Simulation summary

Compound & Case & Functional & Remark & Lower limit of the common logarithm of the Ru(0001)-to-SiO2 uptake-rate ratio at 250 °C & Lower limit of the common logarithm of the Ru(0001)-to-SiO2 uptake-rate ratio at 350 °C & Orders of magnitude by which uptake on Ru(0001) is faster than on SiO2 at 250 °C, upper limit & Orders of magnitude by which uptake on Ru(0001) is faster than on SiO2 at 350 °C, upper limit \\
\hline
pristine Ru(0001) compared to a-SiO2 with a surface OH density of 4.1 per nm² & initial uptake of (1-ethyl-1,4-cyclohexadiene)(ethylbenzene)ruthenium after the inhibitor acetylacetone (enol) (100 Pa; a layer with a one-molecule gap in each cell wherever it stays), precursor partial pressure 10 Pa & transition-state theory on optB88-vdW//r2SCAN+rVV10 (no better than guessing on published processes) & r2SCAN+rVV10 missed its lab check on sticking probabilities; first steps on ideal surfaces, not a film's selectivity; one patch of a glass that a learned potential made; the limits are for a further step that takes 1 s or no time; the reference surface relaxed to a lower form; the slab has a lower form; this approach missed its lab check on selectivity; uptake on Ru(0001) is rough; uptake on SiO2 is rough & -13.4 & -11.8 & -8.8 & -6.0 \\